DFT results

We ran DFT-r2SCAN on Ca₂GePtSi₂ (Fmmm) and found that its absorptive part of the interband relative permittivity at 0.5 eV is 42, its absorptive part of the interband relative permittivity at 0.75 eV is 32, its absorptive part of the interband relative permittivity at 1 eV is 15, its absorptive part of the interband relative permittivity at 1.25 eV is 8.0, its absorptive part of the interband relative permittivity at 1.5 eV is 8.4 and its absorptive part of the interband relative permittivity at 2 eV is 11.